Crystal & Symmetry & Functional & DOS(E_F) [per eV per atom] \\
\hline
Sc6In2B & Fm-3m & r²SCAN & 0.74 \\
La2Ga3Ge & P-6m2 & r²SCAN & 0.41 \\
TlFe2SnO6 & P1 & r2SCAN+U & 0.048 \\
Y5ScSe6 & C2/m & r²SCAN & 0.52 \\